Relaxed structures from a DFT study of K on Al's site in In3AlAs4 (P-43m)

They can include metastable forms and reference structures, such as a clean host or a free molecule. Learned potentials proposed many of the starting structures, and made any amorphous part.

A periodic cell (Al5As24In18K, charge -2), relaxed in r2SCAN+rVV10 with forces of up to 0.12 eV/Å left:
48
Lattice="-5.9727 -5.9727 5.9727 -5.9727 5.9727 5.9727 -5.9727 0 -11.9455" pbc="T T T"
As -7.427 1.357 -7.542
Al -5.904 0.085 -6.091
In -9.012 2.905 -6.129
In -8.888 -2.869 -5.997
K -11.452 -5.273 -5.418
As -7.29 -1.281 -4.632
As -10.547 1.397 -4.576
As -9.59 -3.644 -3.615
In -3.08 -0.026 -3.099
In -6.107 -2.966 -2.966
In -9 -0.05 -3.039
In -12.107 2.895 -3.038
In -6.023 2.968 -3.041
In -11.965 -2.866 -2.901
As -4.586 -1.456 -1.458
As -7.437 1.402 -1.481
As -10.577 4.474 -1.512
As -13.468 1.357 -1.403
As -10.595 -1.272 -1.319
In -8.944 -2.952 -0.122
In -9.007 2.949 -0.051
Al -5.971 0.013 -0.044
Al -12.013 0.088 0.113
As -10.507 -4.477 1.327
As -13.451 -1.484 1.368
As -7.416 -1.403 1.358
As -4.535 1.39 1.386
As -7.441 4.453 1.414
As -10.562 1.485 1.497
In -6.11 -3.06 2.921
In -3.033 -0.19 2.889
In -9.002 -0.045 2.961
In -5.957 2.913 2.966
In -14.866 -0.064 3.057
As -7.492 -4.649 4.398
As -10.567 -1.469 4.519
As -4.635 -1.501 4.511
As -7.444 1.374 4.511
As -4.638 4.476 4.541
As -13.284 1.331 4.656
In -8.967 -3.087 5.818
Al -6.002 -0.032 5.95
In -9.012 2.92 5.97
Al -11.899 -0.078 6.068
As -7.426 -1.504 7.32
As -7.433 4.449 7.314
As -10.5 1.359 7.45
In -9 -0.191 8.972

A periodic cell (Al5As24In18K), relaxed in r2SCAN+rVV10:
48
Lattice="-5.9727 -5.9727 5.9727 -5.9727 5.9727 5.9727 -5.9727 0 -11.9455" pbc="T T T"
In -9.003 -0.015 -8.83
As -7.352 1.437 -7.435
As -10.532 -1.463 -7.281
As -10.543 4.58 -7.3
Al -6.004 -0.056 -6.042
In -8.924 3.007 -6.034
In -8.951 -3.067 -5.864
Al -11.964 0.014 -5.919
As -4.598 1.44 -4.669
As -10.578 -4.648 -4.614
As -10.44 1.408 -4.564
As -7.347 -1.466 -4.539
As -13.317 -1.442 -4.487
As -13.734 4.014 -4.037
In -3.055 -0.053 -3.195
In -11.781 -3.03 -3.01
In -8.899 -0.023 -3.007
In -14.919 -0.11 -2.895
In -11.788 2.829 -2.846
As -7.341 1.434 -1.472
As -10.484 -1.392 -1.426
As -4.434 -1.439 -1.428
As -10.438 4.538 -1.419
As -13.369 1.356 -1.344
Al -5.896 0.039 -0.073
K -1.117 0.033 -0.115
In -8.933 -2.952 -0.026
In -8.906 2.948 -0.005
Al -11.926 -0.043 0.055
As -7.329 -1.367 1.338
As -10.467 1.415 1.431
As -4.438 1.396 1.389
As -7.331 4.475 1.431
As -13.359 -1.455 1.455
In -5.814 -2.901 2.887
In -14.941 0.048 2.926
In -11.887 -2.971 2.967
In -8.879 0.003 2.962
In -11.878 2.972 2.998
In -5.773 3.002 3.01
As -7.95 -3.926 3.894
As -10.555 -1.311 4.52
As -7.314 1.43 4.501
As -13.389 1.459 4.516
In -9.019 -2.802 6.003
Al -12.035 0.024 5.955
In -8.981 2.806 5.959
As -10.519 1.301 7.428

A periodic cell (Al5As24In18K, atomic moments summing to 1 μB), relaxed in r2SCAN+rVV10:
48
Lattice="-5.9727 -5.9727 5.9727 -5.9727 5.9727 5.9727 -5.9727 0 -11.9455" pbc="T T T"
In -9.023 -0.002 -8.811
As -7.347 1.438 -7.449
As -10.531 -1.467 -7.275
As -10.537 4.564 -7.301
Al -5.996 -0.045 -6.045
In -8.915 2.998 -6.039
In -8.943 -3.071 -5.87
Al -11.971 -0.002 -5.921
As -4.604 1.449 -4.673
As -10.557 -4.633 -4.597
As -10.431 1.397 -4.576
As -7.343 -1.463 -4.548
As -13.335 -1.447 -4.487
As -13.776 3.961 -3.988
In -3.067 -0.04 -3.193
In -11.784 -3.019 -3.014
In -8.896 -0.03 -3.01
In -14.913 -0.113 -2.886
In -11.748 2.819 -2.844
As -7.349 1.443 -1.481
As -10.489 -1.385 -1.43
As -4.439 -1.434 -1.426
As -13.354 1.372 -1.365
As -10.425 4.545 -1.42
Al -5.915 0.039 -0.084
K -1.049 0.022 -0.069
In -8.939 -2.947 -0.031
Al -11.926 -0.032 0.05
In -8.904 2.952 0.002
As -7.337 -1.363 1.334
As -13.361 -1.445 1.44
As -10.468 1.415 1.429
As -4.45 1.387 1.383
As -7.337 4.48 1.44
In -5.802 -2.867 2.858
In -14.926 0.054 2.933
In -11.905 -2.971 2.954
In -8.888 0.001 2.964
In -11.875 2.976 2.989
In -5.778 2.995 3.008
As -7.924 -3.924 3.912
As -10.575 -1.318 4.508
As -7.317 1.422 4.501
As -13.379 1.468 4.523
In -9.002 2.786 5.948
In -9.043 -2.801 6.005
Al -12.033 0.025 5.963
As -10.528 1.288 7.439

A periodic cell (Al5As24In18K, charge +2), relaxed in r2SCAN+rVV10:
48
Lattice="-5.9727 -5.9727 5.9727 -5.9727 5.9727 5.9727 -5.9727 0 -11.9455" pbc="T T T"
In -8.867 -0.286 -8.935
As -7.285 1.307 -7.403
As -10.563 -1.619 -7.32
In -9.013 2.862 -6.165
K -11.934 -4.787 -5.981
In -8.684 -2.901 -5.904
Al -5.733 0.064 -5.913
As -13.253 4.541 -4.656
As -10.513 1.387 -4.573
As -7.221 -1.252 -4.52
As -9.612 -4.136 -3.653
In -12.079 2.889 -3.051
In -5.969 -2.938 -2.993
In -8.95 0.022 -3.02
In -11.889 -2.924 -2.796
In -2.895 -0.608 -2.831
As -7.804 -4.331 -1.731
As -13.506 1.339 -1.494
As -7.357 1.423 -1.496
As -10.567 -1.225 -1.367
As -10.585 4.353 -1.348
As -4.608 -1.615 -1.228
In -8.958 -2.712 -0.001
Al -12.03 0.121 0.034
Al -5.893 0.122 -0.035
In -8.957 2.819 0.001
As -13.316 -1.608 1.234
As -7.361 -1.215 1.37
As -7.345 4.364 1.352
As -4.414 1.337 1.493
As -10.563 1.423 1.493
As -10.114 -4.337 1.726
In -6.025 -2.917 2.784
In -15.037 -0.616 2.838
In -11.948 -2.943 2.985
In -8.983 0.019 3.028
In -5.845 2.895 3.04
As -8.303 -4.13 3.648
As -10.701 -1.265 4.529
As -7.402 1.386 4.564
As -4.666 4.538 4.651
In -9.226 -2.91 5.905
Al -12.192 0.063 5.908
Al -5.974 -0.054 5.971
In -8.899 2.857 6.161
As -7.355 -1.616 7.319
As -10.636 1.306 7.394
In -9.056 -0.283 8.931

A periodic cell (Al5As24In18K, charge -1, atomic moments summing to 0.5 μB), relaxed in r2SCAN+rVV10 with forces of up to 0.13 eV/Å left:
48
Lattice="-5.9727 -5.9727 5.9727 -5.9727 5.9727 5.9727 -5.9727 0 -11.9455" pbc="T T T"
As -7.435 1.344 -7.517
Al -5.918 0.067 -6.066
In -9.031 2.915 -6.131
In -8.812 -2.843 -6.034
K -11.521 -5.366 -5.466
As -7.291 -1.306 -4.57
As -10.547 1.405 -4.574
As -4.547 1.474 -4.628
As -9.748 -3.805 -3.76
In -3.054 -0.018 -3.087
In -5.993 -2.953 -2.969
In -8.986 0.004 -3.031
In -12.104 2.896 -3.04
In -6.008 2.972 -3.037
In -12.018 -2.824 -2.833
As -7.422 1.42 -1.475
As -10.588 4.472 -1.496
As -4.545 -1.439 -1.442
As -13.453 1.334 -1.417
As -10.536 -1.29 -1.328
Al -5.967 0.014 -0.053
In -8.942 -2.938 -0.025
In -8.999 2.954 -0.047
Al -11.995 0.062 0.099
As -13.442 -1.492 1.359
As -7.393 -1.383 1.382
As -4.537 1.388 1.382
As -7.444 4.477 1.395
As -10.539 1.461 1.472
In -6.092 -3.046 2.931
In -3.043 -0.182 2.894
In -5.967 2.914 2.938
In -8.985 -0.037 2.974
In -14.82 -0.122 3.103
As -7.51 -4.599 4.396
As -4.621 -1.506 4.535
As -10.577 -1.441 4.512
As -7.43 1.38 4.511
As -4.642 4.466 4.509
As -13.317 1.424 4.614
In -8.99 -3.06 5.829
Al -11.937 -0.048 6.028
Al -5.997 -0.028 5.954
In -9.011 2.9 5.971
As -7.423 -1.499 7.327
As -7.464 4.426 7.336
As -10.529 1.363 7.43
In -9.022 -0.179 8.952

A periodic cell (Al5As24In18K, charge +1, atomic moments summing to 0.5 μB), relaxed in r2SCAN+rVV10:
48
Lattice="-5.9727 -5.9727 5.9727 -5.9727 5.9727 5.9727 -5.9727 0 -11.9455" pbc="T T T"
As -7.438 1.354 -7.538
As -10.498 -1.6 -7.284
In -9.056 2.923 -6.169
Al -5.925 0.095 -6.099
In -8.667 -2.92 -5.867
K -11.739 -4.862 -5.636
As -4.492 1.443 -4.658
As -10.535 1.403 -4.589
As -13.287 -1.549 -4.532
As -7.248 -1.232 -4.546
As -9.543 -4.111 -3.555
In -3.096 -0.151 -3.121
In -12.123 2.859 -3.059
In -5.916 -2.852 -2.999
In -8.97 0.037 -3.03
In -5.939 2.89 -3.036
In -11.859 -2.871 -2.706
As -7.703 -4.325 -1.733
As -13.509 1.312 -1.454
As -7.396 1.414 -1.461
As -4.5 -1.453 -1.356
As -10.658 4.328 -1.382
As -10.498 -1.212 -1.291
In -8.955 -2.834 0.045
Al -5.941 0.049 -0.035
In -8.98 2.87 0.017
Al -12.027 0.099 0.076
As -13.323 -1.622 1.284
As -7.332 -1.365 1.427
As -7.421 4.459 1.379
As -10.557 1.43 1.516
As -4.531 1.359 1.491
In -5.891 -2.999 2.891
In -15.051 -0.618 2.874
In -2.991 -0.257 2.936
In -8.966 -0.037 2.997
In -5.93 2.955 3.025
As -7.853 -4.213 4.099
As -10.602 -1.431 4.495
As -7.404 1.36 4.528
As -4.712 4.591 4.62
Al -12.109 -0.053 5.857
In -9.087 -2.953 6.039
Al -5.973 -0.057 5.96
In -8.912 2.903 6.021
As -10.594 1.323 7.285
As -7.346 4.509 7.299
In -9.081 -0.231 8.921

A periodic cell (Al5As24In18K, charge +1, atomic moments summing to 1.6 μB), relaxed in r2SCAN+rVV10:
48
Lattice="-5.9727 -5.9727 5.9727 -5.9727 5.9727 5.9727 -5.9727 0 -11.9455" pbc="T T T"
As -7.444 1.347 -7.457
Al -5.94 0.009 -6.052
In -9.019 2.93 -6.055
In -8.775 -2.909 -6.013
K -11.976 -4.931 -5.864
As -10.504 1.345 -4.567
As -4.561 1.425 -4.633
As -13.364 -1.529 -4.55
As -7.282 -1.375 -4.532
As -9.881 -4.033 -3.918
In -3.128 -0.19 -3.127
In -8.946 -0.04 -3.01
In -11.976 2.896 -3.049
In -5.973 2.947 -3.039
In -14.95 -0.16 -2.923
In -11.972 -2.906 -2.8
As -7.405 1.424 -1.486
As -10.545 4.451 -1.452
As -4.543 -1.491 -1.374
As -13.38 1.35 -1.435
As -10.502 -1.338 -1.338
Al -5.973 0.035 -0.065
In -8.948 -2.975 -0.011
In -8.958 2.924 -0.016
Al -11.942 0.044 0.081
As -13.378 -1.495 1.36
As -7.397 -1.371 1.352
As -4.554 1.373 1.442
As -7.383 4.445 1.432
As -10.502 1.438 1.481
In -5.938 -2.948 2.825
In -2.989 -0.141 2.92
In -8.965 -0.049 2.985
In -11.947 2.955 3.026
In -14.803 -0.194 3.094
In -5.935 2.934 3.053
As -7.978 -4.113 3.97
As -4.556 -1.531 4.548
As -10.623 -1.389 4.511
As -7.404 1.337 4.54
As -13.352 1.411 4.607
As -4.661 4.534 4.649
In -9.134 -2.92 5.996
Al -5.975 -0.07 5.971
Al -11.979 -0.016 6.029
In -8.928 2.887 6.004
As -7.36 4.451 7.337
As -10.482 1.324 7.444

A periodic cell (Al5As24In18K, charge +1, atomic moments summing to 0.5 μB), relaxed in r2SCAN+rVV10 with forces of up to 0.12 eV/Å left:
48
Lattice="-5.9727 -5.9727 5.9727 -5.9727 5.9727 5.9727 -5.9727 0 -11.9455" pbc="T T T"
In -9.029 -0.123 -8.594
As -7.262 1.404 -7.455
As -10.689 -1.459 -7.17
As -10.629 4.547 -7.174
In -8.864 2.985 -6.118
Al -5.927 -0.046 -6.001
In -9.046 -3.009 -5.808
As -10.628 -4.68 -4.655
As -10.321 1.319 -4.632
As -4.528 1.428 -4.593
As -7.293 -1.494 -4.549
As -13.45 -1.398 -4.403
As -13.804 3.521 -3.5
In -11.813 -3 -3.085
In -2.992 -0.069 -3.071
In -11.328 3.059 -3.07
In -8.797 -0.047 -2.992
As -13.604 1.695 -1.686
As -10.486 -1.374 -1.495
As -7.268 1.474 -1.509
As -10.262 4.611 -1.353
As -4.373 -1.478 -1.297
Al -11.869 0.116 -0.124
In -8.959 -2.939 -0.019
Al -5.882 0.042 -0.044
In -8.833 2.898 0.028
K -1.244 -0.319 0.306
As -13.349 -1.314 1.275
As -7.395 -1.325 1.342
As -10.483 1.437 1.412
As -4.393 1.292 1.497
As -7.33 4.434 1.478
In -11.902 -2.879 2.858
In -5.907 -2.821 2.875
In -14.89 0.131 2.879
In -8.931 0.004 3.004
In -11.817 3.001 3.044
In -5.763 2.966 3.051
As -7.723 -4.123 4.174
As -10.559 -1.375 4.536
As -13.371 1.494 4.516
As -7.368 1.452 4.541
Al -12.098 -0.043 5.938
In -9.036 -2.877 6.059
Al -6.113 0.035 6.098
In -9.044 2.64 6.132
As -10.725 1.252 7.476
In -9.164 -0.126 9.081

A periodic cell (Al5As24In18K, charge -1, atomic moments summing to 0.5 μB), relaxed in r2SCAN+rVV10 with forces of up to 0.11 eV/Å left:
48
Lattice="-5.9727 -5.9727 5.9727 -5.9727 5.9727 5.9727 -5.9727 0 -11.9455" pbc="T T T"
As -7.38 1.336 -7.516
In -8.808 -2.876 -6.058
In -8.993 2.9 -6.128
Al -11.952 -0.03 -5.96
Al -5.875 0.05 -6.049
K -11.566 -5.509 -5.23
As -7.276 -1.331 -4.585
As -10.504 1.392 -4.558
As -4.496 1.442 -4.591
As -9.707 -3.805 -3.776
In -5.963 -2.948 -2.97
In -8.94 -0.013 -3.018
In -2.983 -0.019 -3.021
In -12.068 2.876 -3.031
In -5.968 2.954 -3.022
In -11.969 -2.822 -2.836
As -7.384 1.405 -1.455
As -10.55 4.475 -1.508
As -4.52 -1.448 -1.42
As -13.402 1.314 -1.401
As -10.49 -1.308 -1.311
In -8.908 -2.97 -0.01
Al -5.939 -0.001 -0.019
In -8.981 2.936 -0.047
Al -11.955 0.038 0.119
As -13.404 -1.512 1.374
As -7.369 -1.409 1.404
As -4.513 1.389 1.411
As -7.436 4.451 1.416
As -10.509 1.448 1.488
In -3.024 -0.181 2.92
In -6.062 -3.052 2.967
In -8.953 -0.049 2.989
In -5.938 2.925 2.972
In -14.754 -0.109 3.12
As -7.414 -4.625 4.48
As -10.537 -1.461 4.53
As -7.405 1.372 4.529
As -4.605 -1.496 4.555
As -13.255 1.416 4.634
As -4.622 4.479 4.562
In -8.947 -3.077 5.853
In -9.052 2.825 5.979
Al -11.92 -0.09 6.051
As -7.405 -1.497 7.355
As -7.534 4.33 7.373
As -10.537 1.312 7.472
In -8.993 -0.186 8.995

A periodic cell (Al5As24In18K, charge -1, atomic moments summing to 0.5 μB), relaxed in r2SCAN+rVV10:
48
Lattice="-5.9727 -5.9727 5.9727 -5.9727 5.9727 5.9727 -5.9727 0 -11.9455" pbc="T T T"
In -9.056 0.002 -8.826
As -7.356 1.447 -7.477
As -10.57 -1.441 -7.282
As -10.584 4.585 -7.326
Al -5.995 -0.025 -6.068
In -8.952 3.009 -6.086
In -8.928 -3.044 -5.934
As -4.579 1.429 -4.678
As -10.524 -4.602 -4.631
As -7.35 -1.443 -4.578
As -10.465 1.413 -4.6
As -13.375 -1.439 -4.489
As -13.94 3.895 -3.943
In -3.018 -0.005 -3.161
In -11.789 -3.009 -3.05
In -8.922 -0.018 -3.038
In -14.948 -0.078 -2.898
In -11.831 2.861 -2.915
As -4.459 -1.42 -1.464
As -7.368 1.446 -1.508
As -10.463 4.55 -1.468
As -10.483 -1.399 -1.44
As -13.332 1.349 -1.37
Al -5.928 0.049 -0.1
In -8.925 -2.958 -0.035
Al -11.941 -0.062 0.044
In -8.953 2.948 -0.044
K -1.065 -0.017 0.097
As -7.325 -1.364 1.316
As -13.38 -1.475 1.431
As -10.48 1.397 1.415
As -4.463 1.408 1.354
As -7.384 4.462 1.402
In -5.798 -2.883 2.839
In -11.894 -2.989 2.931
In -8.887 -0.02 2.949
In -14.927 0.063 2.913
In -11.885 2.985 2.961
In -5.804 3.006 2.97
As -7.789 -4.023 3.988
As -10.57 -1.341 4.493
As -7.332 1.43 4.479
As -13.374 1.458 4.502
In -9.009 -2.836 5.94
Al -12.049 -0.013 5.941
In -9.022 2.807 5.91
Al -6.037 0 6.025
As -10.549 1.281 7.379

A periodic cell (Al5As24In18K, charge -2), relaxed in r2SCAN+rVV10 with forces of up to 0.14 eV/Å left:
48
Lattice="-5.9727 -5.9727 5.9727 -5.9727 5.9727 5.9727 -5.9727 0 -11.9455" pbc="T T T"
As -7.413 1.369 -7.562
Al -5.895 0.089 -6.106
In -9.016 2.907 -6.147
In -8.916 -2.89 -6.026
K -11.513 -5.387 -5.252
As -7.302 -1.281 -4.677
As -10.542 1.396 -4.586
As -9.579 -3.639 -3.634
In -8.982 -0.049 -3.058
In -3.046 -0.018 -3.065
In -12.113 2.887 -3.058
In -6.009 2.961 -3.057
In -6.122 -2.945 -2.999
In -11.949 -2.84 -2.909
As -4.601 -1.451 -1.47
As -7.432 1.406 -1.492
As -10.577 4.482 -1.544
As -13.457 1.356 -1.411
As -10.573 -1.263 -1.325
In -8.939 -2.955 -0.122
In -9.021 2.948 -0.074
Al -5.975 0.019 -0.045
Al -12.006 0.084 0.106
As -10.487 -4.494 1.33
As -13.441 -1.492 1.355
As -7.42 -1.401 1.355
As -4.543 1.403 1.388
As -7.459 4.446 1.406
As -10.566 1.491 1.488
In -6.113 -3.049 2.928
In -3.044 -0.181 2.891
In -14.839 -0.057 3.049
In -9.006 -0.039 2.952
In -5.968 2.928 2.969
As -7.448 -4.648 4.44
As -10.566 -1.47 4.511
As -4.647 -1.486 4.508
As -7.457 1.379 4.505
As -13.271 1.342 4.645
As -4.654 4.496 4.552
In -8.963 -3.082 5.82
Al -6.015 -0.022 5.95
In -9.081 2.877 5.952
Al -11.916 -0.095 6.062
As -7.434 -1.491 7.325
As -7.514 4.388 7.311
As -10.534 1.335 7.461
In -9.005 -0.185 8.984

A periodic cell (Al5As24In18K, charge -2), relaxed in r2SCAN+rVV10 with forces of up to 0.13 eV/Å left:
48
Lattice="-5.9727 -5.9727 5.9727 -5.9727 5.9727 5.9727 -5.9727 0 -11.9455" pbc="T T T"
In -8.928 -0.206 -8.979
As -7.421 1.346 -7.466
As -10.506 -1.51 -7.332
As -10.493 4.443 -7.311
Al -6.02 -0.086 -6.081
Al -11.927 -0.041 -5.955
In -8.908 2.905 -5.985
In -8.959 -3.078 -5.834
As -4.639 1.333 -4.675
As -13.298 -1.501 -4.511
As -7.347 -1.476 -4.528
As -10.475 1.36 -4.521
As -13.298 4.42 -4.513
As -10.459 -4.643 -4.447
In -3.07 -0.069 -3.079
In -8.915 -0.053 -2.975
In -11.816 -3.063 -2.935
In -14.91 -0.191 -2.9
In -11.959 2.873 -2.95
As -7.355 1.471 -1.503
As -7.433 -4.498 -1.357
As -4.465 -1.499 -1.378
As -10.506 -1.407 -1.372
As -13.4 1.37 -1.382
As -10.479 4.445 -1.425
Al -5.903 0.074 -0.117
Al -11.954 -0.001 0.041
In -8.911 2.942 0.039
In -8.972 -2.956 0.098
As -7.323 -1.288 1.309
As -13.341 -1.471 1.45
As -4.455 1.353 1.404
As -10.486 1.393 1.467
As -7.347 4.468 1.502
In -5.971 -2.889 2.91
In -11.821 -2.978 2.958
In -8.925 -0.065 3.019
In -14.875 -0.03 3.05
In -5.82 2.89 3.038
In -11.901 2.952 3.034
As -8.348 -3.652 3.616
As -10.633 -1.291 4.62
As -7.38 1.38 4.564
K -6.568 -5.367 5.425
In -9.041 -2.87 5.998
Al -12.033 0.074 6.068
In -8.919 2.876 6.121
As -10.521 1.343 7.526

A periodic cell (Al5As24In18K, charge -1, atomic moments summing to 0.5 μB), relaxed in r2SCAN+rVV10 with forces of up to 0.13 eV/Å left:
48
Lattice="-5.9727 -5.9727 5.9727 -5.9727 5.9727 5.9727 -5.9727 0 -11.9455" pbc="T T T"
In -8.918 -0.18 -8.928
As -7.41 1.384 -7.447
As -10.513 -1.489 -7.314
As -10.527 4.506 -7.309
Al -6.003 -0.047 -6.057
In -8.941 2.944 -6.005
Al -11.944 -0.023 -5.944
In -8.939 -3.056 -5.847
As -4.607 1.421 -4.661
As -10.487 -4.626 -4.518
As -13.314 -1.487 -4.515
As -7.328 -1.459 -4.53
As -10.469 1.374 -4.53
As -13.338 4.307 -4.362
In -3.095 -0.097 -3.155
In -11.817 -3.064 -2.968
In -8.911 -0.047 -2.996
In -14.916 -0.166 -2.898
In -11.907 2.813 -2.864
As -7.364 1.438 -1.471
As -4.443 -1.483 -1.379
As -10.519 -1.394 -1.413
As -10.471 4.485 -1.416
As -13.397 1.338 -1.345
K -0.818 0.42 -0.351
Al -5.906 0.045 -0.09
In -8.96 -2.936 -0.003
In -8.911 2.957 0.021
Al -11.951 -0.032 0.06
As -7.343 -1.338 1.333
As -4.439 1.344 1.406
As -10.48 1.405 1.443
As -13.375 -1.469 1.45
As -7.327 4.468 1.473
In -5.867 -2.89 2.876
In -11.911 -2.985 2.962
In -14.917 -0.002 3.002
In -8.906 -0.008 2.991
In -5.793 2.92 3.035
In -11.881 2.962 3.018
As -8.154 -3.792 3.75
As -10.621 -1.3 4.536
As -7.36 1.406 4.547
As -13.396 1.467 4.563
In -9.099 -2.806 6.016
Al -12.033 0.054 6.011
In -8.901 2.877 6.105
As -10.507 1.318 7.467

A periodic cell (Al11As48In36K, charge -2), relaxed in r2SCAN+rVV10:
96
Lattice="5.9727 11.9455 5.9727 5.9727 5.9727 -11.9455 -5.9727 11.9455 -5.9727" pbc="T T T"
K 0.651 18.444 -17.242
As 1.421 16.492 -13.399
In 3.001 14.962 -11.953
In 3.004 20.93 -11.987
Al 0.047 11.977 -11.925
In -2.988 14.922 -11.907
Al 0.02 17.931 -11.949
As 4.544 10.498 -10.524
As 1.467 13.404 -10.495
As -1.41 16.503 -10.509
As 4.59 16.474 -10.498
As 1.456 19.367 -10.53
As 4.552 22.481 -10.513
In 0.039 8.948 -8.964
In 3.013 11.943 -8.95
In 3.029 17.932 -8.981
In 0.018 20.922 -8.967
In 5.995 20.937 -8.951
In 5.875 26.881 -8.975
In 0.001 14.933 -8.941
In 5.999 14.911 -8.922
In 3.006 23.904 -8.93
In 5.984 9.092 -8.825
As 4.543 7.389 -7.421
As 1.437 10.528 -7.386
As -1.445 13.362 -7.405
As 4.538 13.384 -7.363
As 1.467 16.507 -7.427
As 7.427 16.482 -7.39
As 4.577 19.354 -7.404
As 1.442 22.466 -7.386
As 7.408 22.511 -7.396
As 4.556 25.313 -7.344
As 7.365 10.675 -7.238
In 8.974 20.883 -6.064
In 3.003 8.956 -5.975
Al 0 11.959 -5.956
In 2.981 14.951 -5.955
In -2.855 15.06 -5.965
Al 6.005 17.917 -5.965
Al 0.14 18.014 -6.004
In 3.068 20.957 -5.971
Al 0.018 6.004 -5.925
In 8.952 14.905 -5.915
Al 5.939 12.038 -5.834
As -1.45 10.52 -4.554
As 10.473 16.455 -4.557
As -1.267 16.646 -4.585
As 1.531 19.395 -4.559
As 1.45 7.43 -4.506
As 4.516 10.53 -4.509
As 1.417 13.395 -4.518
As 4.561 16.496 -4.53
As 7.438 19.346 -4.547
As 4.628 22.492 -4.542
As 7.379 13.417 -4.439
As -3.596 14.33 -3.599
In -2.988 6.014 -2.989
In 2.998 5.97 -2.96
In -0.005 8.99 -2.972
In -0.042 14.958 -2.971
In 8.957 17.827 -2.998
In -2.954 17.87 -2.957
In 3.016 17.933 -2.967
In 0.059 20.889 -2.985
In 2.973 23.802 -2.989
In 2.964 11.958 -2.948
In 5.973 14.986 -2.903
In -2.839 11.97 -2.843
As 1.416 22.441 -1.461
As 1.422 4.524 -1.432
As -1.408 7.408 -1.41
As 4.585 7.412 -1.434
As 1.45 10.501 -1.382
As 4.538 13.381 -1.398
As 1.432 16.508 -1.423
As 4.601 19.342 -1.416
As -1.42 19.351 -1.422
As -1.264 13.354 -1.266
As 7.402 16.52 -1.343
In 2.971 20.913 -0.097
Al 0.024 5.963 0.022
In 3.025 8.939 0.026
Al 5.98 11.945 0.027
In 2.993 14.963 0.021
Al 0.02 17.95 0.019
Al 0.122 11.936 0.121
As 4.548 16.537 1.434
As 1.437 19.393 1.436
As 1.457 7.378 1.456
As 4.557 10.511 1.454
As 1.503 13.394 1.504
As 7.398 13.374 1.461
In 5.881 14.91 2.999
In 3.059 11.989 3.058
As 4.593 13.354 4.593

A periodic cell (Al11As48In36K, atomic moments summing to 1 μB), relaxed in r2SCAN+rVV10:
96
Lattice="5.9727 11.9455 5.9727 5.9727 5.9727 -11.9455 -5.9727 11.9455 -5.9727" pbc="T T T"
In 0.155 14.778 -14.771
As 1.492 16.507 -13.349
In 2.909 9.133 -11.9
Al -0.027 11.946 -11.86
In -2.971 14.925 -11.897
In 3.012 14.922 -11.91
Al 0.018 17.892 -11.923
In 2.998 20.896 -11.944
As 4.601 10.511 -10.469
As 1.446 13.367 -10.485
As -1.405 16.479 -10.484
As 4.576 16.476 -10.489
As 1.453 19.332 -10.504
As 4.555 22.455 -10.51
In 0.058 8.945 -8.952
In 6.114 8.92 -8.972
In -2.975 11.844 -8.868
In 3.019 11.945 -8.936
In 0.008 14.906 -8.92
In 6.021 14.92 -8.94
In 3.01 17.907 -8.944
In 0.033 20.892 -8.94
In 5.976 20.899 -8.948
In 3.005 23.862 -8.93
In 2.932 5.989 -8.774
As 4.608 7.421 -7.378
As 1.464 10.51 -7.383
As 7.418 10.534 -7.371
As -1.419 13.355 -7.373
As 4.571 13.379 -7.381
As 1.455 16.473 -7.391
As 7.484 16.486 -7.38
As 4.585 19.324 -7.383
As 1.452 22.442 -7.366
As 7.322 22.549 -7.406
As 4.528 25.266 -7.316
Al -0.019 6.03 -5.959
In 3.001 8.935 -5.954
Al 0.014 11.93 -5.956
Al 5.936 11.892 -5.955
In 8.893 14.739 -5.987
In 3.009 14.926 -5.951
Al 0.022 17.895 -5.974
Al 6.025 17.904 -5.96
K 10.899 17.912 -6.023
In 3.024 20.881 -5.951
In -2.984 14.866 -5.88
As -4.608 13.3 -4.618
As 1.456 19.308 -4.563
As 1.441 7.394 -4.519
As -1.42 10.511 -4.534
As 4.538 10.481 -4.509
As 7.336 13.278 -4.493
As 1.45 13.364 -4.53
As -1.4 16.482 -4.544
As 4.588 16.483 -4.537
As 7.487 19.323 -4.541
As 4.568 22.425 -4.504
As 10.072 15.909 -3.966
In 0.149 3.117 -3.107
In -3.015 12.005 -3.054
In -2.966 5.98 -2.966
In 3.009 5.972 -2.961
In 0.006 8.964 -2.981
In 2.993 11.936 -2.964
In 0.016 14.926 -2.978
In 5.981 14.922 -2.959
In -2.95 17.9 -2.977
In 3.018 17.915 -2.988
In 0.157 20.909 -2.95
As -1.443 13.366 -1.452
As 1.485 4.537 -1.378
As -1.408 7.4 -1.409
As 4.572 7.395 -1.416
As 1.444 10.498 -1.409
As 4.56 13.356 -1.404
As 1.447 16.495 -1.429
As -1.365 19.334 -1.449
As 4.57 19.358 -1.448
As 7.342 16.461 -1.324
As 1.392 22.501 -1.344
In 3.002 20.947 -0.065
Al 0.014 5.965 0.008
In 3.018 8.946 0.017
Al -0.043 11.922 -0.049
Al 5.995 11.938 0.027
In 3.003 14.937 -0.008
Al 0.021 17.908 0.021
As 1.345 13.395 1.334
As 1.458 7.383 1.44
As 4.537 16.548 1.388
As 1.491 19.342 1.406
As 4.604 10.475 1.452
As 7.463 13.318 1.465
In 2.898 11.914 2.808
As 4.036 13.978 3.947
